Simulation summary

1. monoclinic Sc₆S₅ [#12]: DFT (r2SCAN) 46 component of the elastic stiffness tensor in Voigt notation 19.1 GPa
2. Rb3SmP2S8 [P21]: r²SCAN+rVV10 44 component of the elastic stiffness tensor in Voigt notation 7.2 GPa, 55 component of the elastic stiffness tensor in Voigt notation 14.6 GPa, 66 component of the elastic stiffness tensor in Voigt notation 11.8 GPa, 15 component of the elastic stiffness tensor in Voigt notation 1.5 GPa, 25 component of the elastic stiffness tensor in Voigt notation 0.5 GPa, 35 component of the elastic stiffness tensor in Voigt notation 4.1 GPa